DFT results

According to Boltzmann equation in PET-MAD, on a structure that the potential relaxed and DFT didn't, Li2NiO2 (Immm, orthorhombic) (temperature: 300) has an off-diagonal fraction κ_OD/κ_L at 300 K (phonon Boltzmann transport, MLFF) of 0.86 %, a fractional four-phonon scattering rate Γ_4/Γ_tot of heat-carrying phonons at 300 K from the Boltzmann transport equation (BTE) using an ML interatomic potential of 8.2 %, a phonon mean free path at which the normalized cumulative κ_L reaches 0.5 (BTE with an MLFF, T = 300 K) of 38.1 nm, a 300 K lattice thermal conductivity (LTC) along a from the Peierls–Boltzmann equation using a machine-learned potential of 14.44 W/(m K), a b-axis lattice thermal conductivity at 300 K (machine-learned interatomic potential, phonon BTE) of 50.65 W/(m K) and a lattice contribution to the c-axis thermal conductivity at 300 K from Boltzmann transport theory with a machine learning potential (MLP) of 18.93 W/(m K).
According to r²SCAN+rVV10, Gd2FeIrB4 (P21/m, monoclinic) has a ΔH_f of -0.58 eV per atom.
As measured, PbMoO4 (I41/a) has a size of the birefringence of 0.121 (wulfenite, at 589 nm, uniaxial negative) and a refractive index of 2.3. At the an independent-particle absorption spectrum (r²SCAN, shifted to HSE06's gap) level, wulfenite (PbMoO4) (I41/a, tetragonal) shows a calculated absorption onset relative to the band gap of 0.14 eV, a Δn at 589 nm of 0.107 and a RI at 589 nm of 2.36.
According to r2SCAN, Be3Mo2N4 (P-6m2, hexagonal) has a D_calc of 6.11 g/cm3, an energy relative to the most stable decomposition products of 188 meV per atom, an energy of cohesion of 5.40 eV per atom and an electronic density of states at the Fermi level N(E_F) of 0.41 per eV per atom.
At the GW (G0W0 from r²SCAN) level, BeSiB2P4 (I-4, tetragonal) shows a calculated electronic band gap of 1.91 eV.
According to r2SCAN, Cs4CaP (P4/nmm, tetragonal) has a K_0 of 4 GPa.
At the r2SCAN level, ScHf3B8 (P6/mmm, hexagonal) shows a total magnetic moment per atom of 0.00 μB per atom.
According to MPB, on r²SCAN with the gap of HSE06, RuBeSi (Fdd2, orthorhombic) has a minimum pitch between two waveguides at 1550 nm of 732 nm.